First-principles data

r2SCAN on HSE06 geometries predicts that As on Al's site in wurtzite AlN in P63mc (charge -3, spin 1/2, about C1 symmetry) (remark: this charge is never the stable one) has a spin population summed over all Al atoms of 0.16 electrons, a spin population summed over all As atoms of 0.44 electrons and a spin population summed over all N atoms of 0.40 electrons. PBEsol on HSE06 geometries gives the complex formed by an Al vacancy defect and an O vacancy defect in theta-Al2O3 (defect charge -2, electron spin 1/2, Al site with 4 bonds to O averaging 1.77 Å plus O site with 3 bonds to Al averaging 1.83 Å, symmetry close to Cs) a spin population summed over all Al atoms of 0.63 electrons and a spin population summed over all O atoms of 0.37 electrons. DD-PBE0 on HSE06 geometries predicts that Al on Si's site next to interstitial O in diamond cubic Si in Fd-3m (charge 0, spin 1/2, about Cs symmetry) (remark: this charge is never the stable one; probably depends on the cell's size; sensitive to the k-mesh) has a spin population summed over all Al atoms of 0.10 electrons, a spin population summed over all O atoms of 0.02 electrons and a spin population summed over all Si atoms of 0.88 electrons. DD-PBE0 on HSE06 geometries gives the complex formed by Al on the Ga site and an O self-interstitial in monoclinic Ga2O3 (q = +1, S = 1/2, 6-fold coordinated Ga site with a mean O–Ga distance of 2.00 Å, approximate C1 symmetry) a spin population summed over all Al atoms of 0.00 electrons, a spin population summed over all Ga atoms of -0.01 electrons and a spin population summed over all O atoms of 1.01 electrons. DD-PBE0 on HSE06 geometries gives Al on the Si site in alpha-quartz SiO2 (0 charge state, S = 1/2, symmetry close to C1) (remark: HSE06, which gave the structure, may spread the hole too far) a spin population summed over all Al atoms of -0.01 electrons, a spin population summed over all O atoms of 1.02 electrons and a spin population summed over all Si atoms of -0.01 electrons. HSE06 gives the complex formed by Al on the Hf site and an O vacancy defect in monoclinic HfO2 (q = 0, S = 1/2, 3-fold coordinated O site with a mean Hf–O distance of 2.08 Å, approximate C1 symmetry) a spin population summed over all Al atoms of 0.07 electrons, a spin population summed over all Hf atoms of 0.58 electrons and a spin population summed over all O atoms of 0.35 electrons. DD-PBE0 on HSE06 geometries predicts that the complex formed by Al on the Zr site and an O vacancy defect in HfZrO4 in Pc (polar orthorhombic phase, alternating Hf/Zr (001) layers, charge state +2, S = 1/2, O site coordinated by 2 Hf and 2 Zr (average distance 2.19 Å), approximately C1 symmetry) has a spin population summed over all Al atoms of -0.01 electrons, a spin population summed over all Hf atoms of -0.01 electrons, a spin population summed over all O atoms of 1.03 electrons and a spin population summed over all Zr atoms of -0.01 electrons. DD-PBE0 on HSE06 geometries predicts that Al on the Ge site in rutile GeO2 (net charge 0, electron spin 1/2, roughly Cs local symmetry) has a spin population summed over all Al atoms of -0.01 electrons, a spin population summed over all Ge atoms of -0.02 electrons and a spin population summed over all O atoms of 1.03 electrons. r2SCAN on HSE06 geometries gives the complex formed by Al on the Si site and an interstitial O atom in β-Si3N4 (Q = +1, S = 1, ~C1) a spin population summed over all Al atoms of -0.01 electrons, a spin population summed over all N atoms of 1.65 electrons, a spin population summed over all O atoms of 0.37 electrons and a spin population summed over all Si atoms of -0.01 electrons. PBEsol on HSE06 geometries gives the complex formed by Al on the Ti site and an O vacancy defect in rutile TiO2 (+2 charge state, S = 1/2, symmetry close to C1) a spin population summed over all Al atoms of -0.01 electrons, a spin population summed over all O atoms of 1.07 electrons and a spin population summed over all Ti atoms of -0.07 electrons. PBEsol on HSE06 geometries predicts that Al on the Ti site in tetragonal SrTiO3 in I4/mcm (0 charge state, S = 1/2, symmetry close to C1) (remark: this charge is never the stable one; some of the distortion may be the host's own) has a spin population summed over all Al atoms of -0.01 electrons, a spin population summed over all O atoms of 1.08 electrons, a spin population summed over all Sr atoms of -0.01 electrons and a spin population summed over all Ti atoms of -0.06 electrons. r2SCAN on HSE06 geometries gives Al on the Si site in HfSiO4 in I4_1/amd (net charge 0, electron spin 1/2, roughly Cs local symmetry) (remark: a lower, rearranged state exists) a spin population summed over all Al atoms of -0.01 electrons, a spin population summed over all Hf atoms of -0.03 electrons, a spin population summed over all O atoms of 1.04 electrons and a spin population summed over all Si atoms of -0.01 electrons. HSE06 predicts that the complex formed by Al on the Ga site and a Zn-on-Ga antisite in InGaZnO4 in P2/m (Ga/Zn order: rows, defect charge: 0, electron spin S: 1/2, approx. point group: Cs) has a spin population summed over all Al atoms of -0.01 electrons, a spin population summed over all Ga atoms of 0.00 electrons, a spin population summed over all In atoms of 0.00 electrons, a spin population summed over all O atoms of 1.01 electrons and a spin population summed over all Zn atoms of 0.01 electrons.